Computed values

Task: estimate the r2SCAN result for B5N3As2 in Imm2 (remark: doubtful).
Answer: index of refraction at 589 nm 2.768